First-principles data

BiGeTe3 in R-3, temperature: 900, bands: hse06, doping: 20
functional: Boltzmann transport at a constant relaxation time (r2SCAN's bands fitted to HSE06's, with spin-orbit coupling)
Seebeck coefficient at 900 K and an electron concentration of 10²⁰ cm⁻³ in the constant relaxation time approximation: -127 μV K⁻¹
conductivity effective mass at an electron concentration of 10²⁰ cm⁻³ and 900 K: 0.34 m_e
n-type Nv*K* at 900 K and a carrier density of 10²⁰ cm⁻³: 1.0
n-type PF_max (900 K, τ = 10 fs): 14.6 μW/(cm K²)
(S²σ)_max for electron doping along the highest-PF axis (CRTA, τ = 10 fs, T = 900 K): 19.8 μW/(cm K²)
best-to-worst-axis S²σ ratio at 900 K, at the electron concentration that maximises the best-axis S²σ: 4.6